First-principles data

Task: estimate the DFT (r2SCAN) result for the (11$\bar{2}$0) face of rhombohedral NbBiLi$_2$O$_6$ (R$\bar{3}$) (10.5 Å slab).
Answer: ionization energy 7.4 eV